{"formula": "Ga11PdCa", "sg": "P-1", "case": "V_Ga^× center (12-fold site), periodic cell with 26 atoms", "xc": "WC", "DOS near EF (about ±0.4 eV) [states/eV per atom]": 0.358}
{"formula": "SrNiGe3", "sg": "I4mm", "case": "(100) surface, 4.3 Å film", "xc": "HSE06", "remark": "doubtful: it includes the strain energy of another functional's geometry", "surface energy γ [J/m2]": 0.84}
{"formula": "InZr4N", "sg": "P2/m", "xc": "PBEsol", "remark": "doubtful: the average over energy may be far from the value at the Fermi level itself, and can even change the other way", "DOS near EF (about ±0.4 eV) [states/eV per atom]": 0.749}
{"formula": "MoW3S5Te3", "sg": "Cm", "case": "Mo_Te^× center (site 3 of 3), periodic cell with 24 atoms", "xc": "r2SCAN+D3(BJ)-ATM", "M_tot per cell [μ_B]": 2, "maximum spin magnetic moment on a single atom [μ_B]": 1.806}